NbGe2 (niobium digermanide) (space group Fddd)
functional: DFT (r2SCAN)
bulk modulus: 147 GPa